Simulation summary

| crystal | symmetry | system | method | remark | conduction band minimum below the vacuum level [eV] |
|---|---|---|---|---|---|
| α-quartz GeO2 | P3221 | (0001) surface, 11.4 Å film | PBE | - | 5.0 |
| scheelite-type RbTcO4(001) | - | 9.8 Å thick film | PBEsol | - | 3.9 |
| ordered Cd0.5Zn0.5Se(11-20) | P3m1 | 6.3 Å thick film | LDA | - | 4.0 |
| rhombohedral WS2 | - | 2D sheet, 2-layer slab | HSE06@PBE | doubtful | 3.5 |
| tin germanide SnGe2 | Imm2 | (010) slab, 6.4 Å thick hydrogen-passivated film | PBE | - | 4.0 |
| barium sulfide BaS2 | Cmcm | (001) slab, 6.0 Å thick film | RPBE | - | 2.5 |
| Bi2O2S(101) | I4/mmm | 11.1 Å thick film | PBEsol | - | 3.2 |
| Al2PAs | R3m | (11-20) surface, 13.8 Å film | HSE06@PBE | - | 4.3 |
| indium telluride InTe | P63/mmc | 2D sheet, 3-layer slab | HSE06@PBE | - | 4.0 |
| Ge10SiCP12 | - | 2D sheet | HSE03 | - | 4.2 |
| silver selenide Ag2Se | P212121 | (100) slab, 4.5 Å thick film | revPBE | - | 4.0 |
| Li4NCl | R-3m | (11-20) surface, 3.6 Å film | PBEsol | - | 1.9 |